the RPA on the rivals' mixture (on r2SCAN's orbitals) gives InAlSb2 in I-42d an E_RPA(compound) − E_RPA(competing phases) of 0.0 meV per atom.
r2SCAN meta-GGA predicts that Rb₂SiAs₂ in Ibam, no. 72 has a modulus of rigidity (G) of 10 GPa and a Young's modulus (Y) of 27 GPa.
r2SCAN meta-GGA predicts that Ni4CuGa3 in P4/mmm has a compression modulus of 181 GPa.
HSE06 hybrid DFT predicts that Li₆Zr₂O₇ in C2/c, no. 15 has a computed band-gap energy of 5.8 eV.
r2SCAN meta-GGA predicts that Mn4Al11 in P-1 has a calculated density of 4.02 g/cc, a formation energy ΔEcp relative to the most competing phases of 9 meV per atom, a cohesive energy per atom of 3.72 eV per atom and a DOS(EF) of 0.30 per eV per atom.
r2SCAN+U predicts that Ni₂O(SO₄) in C2/m, no. 12 has a compression modulus of 77 GPa.
r2SCAN meta-GGA predicts that Ba₄Ga₃Si in Pmm2, no. 25 has a magnetic moment of 0.0 Bohr magnetons per atom.
r2SCAN meta-GGA predicts that LaIn3S6 in P21/m (remark: the crystal is unstable) has a reaction energy for loss of solid sulfur of 0.55 eV per S atom.
r2SCAN meta-GGA predicts that CeRuGe₅ in I4/mcm, no. 140 has a computed band-gap energy of 0.0 eV.
HSE06 hybrid DFT predicts that Ga₄GeO₇ in Pmn2₁, no. 31 has a computed min. direct gap of 4.37 eV and a computed band-gap energy (incl. SOC) of 4.12 eV.
r2SCAN+rVV10 gives Sc₂TeS₂ in Immm, no. 71 a compression modulus of 57 GPa.
a learned potential, quasi-harmonic to first order, on a structure that the potential relaxed and DFT didn't gives TaPt₃ in Pmmn, no. 59 an average linear thermal expansion coefficient at 300 K (machine-learning potential) of 7.5 ppm/K, an average coefficient of linear thermal expansion between 300 and 1000 K from a machine-learned interatomic potential of 7.7 ppm/K, a Grüneisen parameter γ at 300 K (MLIP) of 2.47, a thermal pressure coefficient at 300 K from a machine-learning potential of 6.47 MPa/K, a MLIP-predicted coefficient of thermal expansion αa at 300 K of 8.7 ppm/K and a MLIP-predicted axial thermal expansion coefficient αb at 300 K of 5.5 ppm/K.